Simulation summary

formula & system & theory & remark & result \\
\hline
gas-phase oxygen transfer IrCp + N2O → IrOCp + N2 & - & ωB97X-D3(BJ) & - & entropy change of the reaction at 298 K and 1 bar -39.9 J/(mol K); change in zero-point energy on reaction 0.5 kJ/mol \\
BBr3 + Al(C2H5)3 → BBr2CH2CH3 + Al(C2H5)2Br (gas-phase ligand exchange) & - & ωB97X-D3(BJ) & - & entropy change of the reaction at 298 K and 1 bar 9.2 J/(mol K); change in zero-point energy on reaction 5.8 kJ/mol \\
gas-phase protolysis Rh(hfac)(CO)2 + (CH3)2NNH2 → Rh(CH3N(CH3)NH)(CO)2 + Hhfac & Hhfac: hexafluoroacetylacetone (enol), hfac: hexafluoroacetylacetonate & ωB97X-D3(BJ) & - & entropy change of the reaction at 298 K and 1 bar 16.5 J/(mol K); change in zero-point energy on reaction 0.4 kJ/mol \\
gas-phase protolysis Ru(acac)3 + HI → Ru(acac)2I + Hacac & Hacac: acetylacetone (enol), acac: acetylacetonate & ωB97X-D3(BJ) & - & entropy change of the reaction at 298 K and 1 bar 50.9 J/(mol K); change in zero-point energy on reaction 11.9 kJ/mol \\
gas-phase oxidative addition of SiH2Cl2 to Ru(CH2CHCH2)2 to form Ru(CH2CHCH2)2(SiH2Cl)Cl & - & ωB97X-D3(BJ) & a species has a lower, rearranged form & entropy change of the reaction at 298 K and 1 bar -184.9 J/(mol K); change in zero-point energy on reaction 12.8 kJ/mol \\
gas-phase abstraction Rh(MeCp)(chd) + Cl → Rh(cyclo[CH2CHCHCHCHCH])(MeCp) + HCl & chd: 1,3-cyclohexadiene & ωB97X-D3(BJ) & - & entropy change of the reaction at 298 K and 1 bar 36.3 J/(mol K); change in zero-point energy on reaction -17.7 kJ/mol \\
gas-phase reaction Al(C2H5)2F + HF → Al(C2H5)F2 + C2H6 & - & ωB97X-D3(BJ) & - & entropy change of the reaction at 298 K and 1 bar 1.6 J/(mol K); change in zero-point energy on reaction 9.6 kJ/mol \\
the gas-phase abstraction SiH(CH3)3 + F → SiH(CH2)(CH3)2 + HF & - & ωB97X-D3(BJ) & - & entropy change of the reaction at 298 K and 1 bar 33.5 J/(mol K); change in zero-point energy on reaction -11.9 kJ/mol \\
gas-phase reaction PtF6 + HCl → PtClF5 + HF & - & ωB97X-D3(BJ) & - & entropy change of the reaction at 298 K and 1 bar 15.2 J/(mol K); change in zero-point energy on reaction 2.6 kJ/mol \\
the gas-phase reaction Hf(CH3O)3Cp + SiH3NHSiH3 → Hf(N(SiH3)2)(CH3O)3 + CpH & second reactant: a molecular model of an imide bridge; surface modeled: silicon nitride & ωB97X-D3(BJ) & - & entropy change of the reaction at 298 K and 1 bar 15.1 J/(mol K) \\
gas-phase silylation Cu(iPr-amd) + Si2H6 → Cu(SiH3) + SiH3N(C(CH3)(NCH(CH3)2))(CH(CH3)2) & iPr-amd: N,N'-diisopropylacetamidinate & ωB97X-D3(BJ) & - & entropy change of the reaction at 298 K and 1 bar -1.1 J/(mol K) \\
gas-phase abstraction pathway from RhH(PF3)4 + OH to Rh(PF3)4 + H2O & - & ωB97X-D3(BJ) & - & entropy change of the reaction at 298 K and 1 bar 24.2 J/(mol K); change in zero-point energy on reaction 10.8 kJ/mol \\
gas-phase reaction In(Me-amd) + H2O → In(OH) + HMe-amd & Me-amd: N,N'-dimethylacetamidinato & PBE0-D3(BJ) & not checked against measurements & entropy change of the reaction at 298 K and 1 bar 20 J/(mol K) \\
VCl4 + SiH2I2 → VCl3I + SiH2ClI (gas-phase ligand exchange) & - & ωB97X-D3(BJ) & - & entropy change of the reaction at 298 K and 1 bar 16.3 J/(mol K); change in zero-point energy on reaction 0.5 kJ/mol \\
gas-phase protolysis Cu(acac)2 + CH3CH(CH3)OH → Cu(CH3CH(CH3)O)(acac) + Hacac & Hacac: acetylacetone (enol), acac: acetylacetonate & ωB97X-D3(BJ) & - & entropy change of the reaction at 298 K and 1 bar 22.9 J/(mol K); change in zero-point energy on reaction -0.6 kJ/mol \\
SiH3F + BH3 → SiH4 + BH2F (gas-phase ligand exchange) & - & ωB97X-D3(BJ) & - & entropy change of the reaction at 298 K and 1 bar 0.4 J/(mol K); change in zero-point energy on reaction 0.5 kJ/mol \\